- monoclinic hafnia, C_{O}-Lu_{Hf} associate: HSE06 (remark: the host may rearrange around C_O–Lu_Hf(+5); C_O–Lu_Hf(+5) may not be converged) spin magnetic moment in the +5 charge state 0 Bohr magnetons
- diamond cubic silicon (Fd3̄m, cubic), N_{Si}-Fᵢ associate: HSE06 spin magnetic moment in the 0 charge state 0 Bohr magnetons